Calculations on ordered In₀.₈Al₀.₂N (space group C2/m) with PBEsol yield an orientationally averaged effective hole mass (harmonic average) of 0.501 mₑ, a G_VRH of 113.9 GPa, a VRH Young's modulus of 285.3 GPa, a νH of 0.252 and an aggregate compressional wave velocity VP of 6.600 km s⁻¹.